A substitutional Al impurity at the Ga site in GaLa2Te in Cmcm, no. 63 (on 1 of 8 sublattice sites) was studied in HSE, where its substitution energy equals 0.4 eV.

Within HSE, a substitutional Se impurity at the N site in TiHfN2 in R-3m, no. 166 (on 1 of 14 sublattice sites) is found to have a density of states within about 0.4 eV of the Fermi level of 0.302 states/eV per atom.

Within r²SCAN, Cd2ZnLi3Rb3S6 in F222, no. 22 is found to have a mean electron mass of 0.27 m_e.

A substitutional Cu impurity at the Ir site in IrCoSi4 in P4/mmm, no. 123 (on 1 of 4 sublattice sites) was studied in r²SCAN, where its lattice constant a equals 3.810 Å, its lattice constant c equals 5.659 Å, its mean distance from the doped site to its 8 nearest neighbours equals 2.430 Å and its change in volume per atom equals -0.750 %.

A substitutional Sb impurity at the Te site (next to 3 Cd and 1 Zn) in ZnCd5Te6 in I222, no. 23 (on 1 of 12 sublattice sites) was studied in HSE, where its computed widest gap near the Fermi level equals 0.812 eV and its computed gap between filled and empty levels equals 0.000 eV.

Within HISS+SOC, the (101) facet of Cs2PoCl2Br4 in I4/mmm, no. 139 (18.8 Å thick) is found to have an electron affinity of 4.3 eV.

A substitutional Zr impurity at the Ga site in Heusler GaCo2Fe (on 1 of 8 sublattice sites) was studied in GGA-PBEsol, where its density of states within about 0.4 eV of the Fermi level equals 0.566 states/eV per atom, its spin polarisation near the Fermi level equals -22.21 %, its net spin moment of the cell equals 40.42 μB and its largest spin moment on one atom equals 2.827 μB.

Cl substituting for Br (5-fold site) in Na2FeBr4 in Cmmm (6.25% Cl) was studied in TASK, where its net spin moment of the cell equals 16 μB and its largest spin moment on one atom equals 3.697 μB.